Computed values

| crystal | space group | system | theory | remark | result |
|---|---|---|---|---|---|
| Te4AsP3I4 | P3m1, no. 156 | - | LDA+SOC | doubtful: it includes the strain energy of another functional's geometry | enthalpy of formation -0.18 eV/atom |
| ordered MoS0.5Se0.5Te | P3m1, no. 156 | - | r2SCAN+D3(BJ) | - | calculated energy band gap 0.20 eV |
| Hf3NbRh2 | P4/mmm | - | DFT (PBEsol) | doubtful | phonon-limited basal-plane resistivity at 300 K 21.84 μΩ cm; c-axis resistivity due to electron-phonon scattering at 300 K 62.02 μΩ cm; λep 0.527; electron mean free path (EMFP) at 300 K 5.072 nm |
| In4P2AsSb | P3m1 | - | vdW-DF2 | - | modulus of rigidity (Hill average) 19.93 GPa; aggregate Young's modulus Y (VRH) 50.80 GPa; C11 65.57 GPa; C12 27.70 GPa; C13 18.09 GPa; C33 79.04 GPa |
| TaVMo2 | C2/m, no. 12 | - | DFT (PBEsol) | - | density of states N(E) averaged over approximately EF ± 0.2 eV 0.813 states/eV per atom; ⟨vF⟩ 5.436 10⁵ m/s; modulus of rigidity (Hill average) 86.16 GPa; aggregate Young's modulus Y (VRH) 230.9 GPa; Drude plasma energy ħω_p averaged over directions 7.555 eV; direction-averaged ρλ 6.262 10⁻¹⁶ Ω m² |
| Mn3HgTe4 | Pm, no. 6 | - | DFT (PBEsol) | not the ground state | minimum optical phonon frequency ω_min at the Γ point (imaginary modes negative) 21.94 cm^-1 |
| Sc2NiAl | P4/mmm, no. 123 | - | DFT (PBEsol) | - | density of states N(E) averaged over approximately EF ± 0.2 eV 0.604 states/eV per atom; ⟨vF⟩ 3.218 10⁵ m/s; modulus of rigidity (Hill average) 45.25 GPa; aggregate Young's modulus Y (VRH) 117.2 GPa; C11 151.3 GPa; C12 66.86 GPa |
| Sc3GaO | Pmmm | - | rev-vdW-DF2 | - | volume 16.7 A^3/atom |
| LaScS2 | R3m, no. 160 | - | HSE06 hybrid DFT | doubtful: it includes the strain energy of another functional's geometry | enthalpy of formation -2.14 eV/atom |
| B3As2Sb | I-4m2, no. 119 | strained +4.5% in shear between [001] and [110] | DFT (PBEsol) | without LO-TO splitting | highest phonon wavenumber at q = 0 (without LO–TO splitting) 693 cm^-1 |
| Mg6S2Te3Se | Cm, no. 8 | - | DFT (PBEsol) | without LO-TO splitting | highest phonon wavenumber at q = 0 (without LO–TO splitting) 351 cm^-1 |
| Sr2CdO3 | P-3m1, no. 164 | - | PET-MAD-S 1.6 (machine-learned potential) | - | volume 15.6 A^3/atom |
| HgPbF6 | R-3 | - | BLYP | - | calculated Eg (direct) 1.406 eV |
| ordered In0.75Al0.25P0.5Sb0.5 | P3m1, no. 156 | - | DFT (PBEsol) | - | modulus of rigidity (Hill average) 23.27 GPa; aggregate Young's modulus Y (VRH) 60.98 GPa; C11 83.42 GPa; C12 38.99 GPa; C13 31.95 GPa; C33 110.7 GPa |
| KLaTi2O6 | C2/m, no. 12 | under uniaxial strain of +1% in the [010] direction | HSE06 hybrid DFT | - | calculated Eg (direct) 5.162 eV |
| CsNCO | R3m | - | DFT (PBEsol) | - | enthalpy of formation -1.02 eV/atom |